DFT results

## tetragonal V<sub>2</sub>CoIrSi<sub>2</sub> (P-4m2)
HSE results
lattice parameter a: 3.892 Å
lattice parameter c: 11.16 Å
mass per unit volume: 8.040 g/cm^3
mean distance to the closest neighbouring atom: 2.375 Å
shortest Co nearest-neighbour distance: 2.336 Å
longest Co bond length in the first coordination shell: 2.356 Å

## tetragonal RhPdP (P4/nmm), constrained to the RhPdAs lattice
GGA-PBEsol results
B<sub>0</sub>: 115 GPa

## CsCdN3O6 (R3)
GW (G₀W₀@PBE) results
theoretical E<sub>gap</sub>: 5.08 eV

## V4CdO10 (Amm2), -0.75% uniaxial strain along [001]
r²SCAN results
net magnetic moment μ: 0.13 μB/atom

## monoclinic La<sub>7</sub>YO<sub>12</sub> (Pm), +0.8% (001) biaxial strain
GGA-PBEsol results
E<sub>strain</sub>: 1.159 meV per atom
mean in-plane stress σ<sub>∥</sub> (positive = tensile): 1.657 GPa

## trigonal CoNiCl<sub>6</sub> (P-31m)
MS-PBEl results
spin polarisation near the Fermi level: 99.99 %
highest spin moment of any atom: 0.965 μB

## wurtzite manganese sulfide, +−+− spin arrangement
r²SCAN results
net magnetic moment μ: 0.00 μB/atom

## hexagonal TiCo<sub>7</sub> (P-6m2), +1.5% (0001) biaxial strain
v2-sregTM results
remark: doubtful
electronic density of states near the Fermi level (within about 0.2 eV): 1.037 states/eV per atom
spin polarisation near the Fermi level: -64.70 %
highest spin moment of any atom: 1.653 μB

## tetragonal LuNiGa<sub>5</sub> (P4/mmm), +1.5% (001) biaxial strain
r²SCAN results
strain perpendicular to the (001) plane: -0.958 %

## monoclinic GeH<sub>3</sub>BCl<sub>5</sub>NSi (P2<sub>1</sub>/m), pressure: 1 GPa
HSE06+D3 results
cell volume per atom: 19.0 Å³ per atom

## Rh4CuAl3 (R-3m)
TASK results
electronic density of states near the Fermi level (within about 0.2 eV): 0.328 states/eV per atom

## monoclinic B<sub>3</sub>AsSb<sub>2</sub> (Cm)
GGA-PBEsol results
cell volume per atom: 16.5 Å³ per atom

## orthorhombic LaInCaTe<sub>3</sub> (Cmcm)
PET-OMat-S (machine-learned potential) results
cell volume per atom: 40.8 Å³ per atom

## monoclinic La<sub>2</sub>C<sub>2</sub>As<sub>4</sub>ClF (Pm)
PET-MAD-S 1.6 (machine-learned potential) results
formation energy from the elements: -0.78 eV/atom

## In2Ga3As5 (Imm2), +1% biaxial strain in the (001) plane
HSE results
theoretical smallest direct gap: 0.722 eV
measured: Ga0.6In0.4As (alloy, F-43m): band gap 0.9 eV (polycrystal, direct, n-type, extrapolated to 0 K, optical absorption)

## ReSn3S6Se2 (Pm, #6)
rev-vdW-DF2 results
formation energy from the elements: -0.40 eV/atom